Computed values

| formula | system | method | remark | result |
|---|---|---|---|---|
| Br on S's site in free-standing monolayer GaS | - | DFT-HSE06 | such sites, shapes and spins missed their lab check | M_tot (spin only, q = -1) 0.0 μB; separation between the Br atom and its closest neighbour, Ga, for q = -1 2.41 Å; net Bader charge of Br in the -1 charge state -0.57 e |
| a-ZrO₂/a-Al₂O₃ interface with a nearby oxygen vacancy | 3-coordinated site (all Al) in amorphous Al₂O₃, 4.2 Å away from interface 2 | DFT-HSE06 | one site in one model | integrated spin density in charge state 0 0.00 μB; shortest Al–Al internuclear distance across the vacancy with defect charge q = 0 2.73 Å |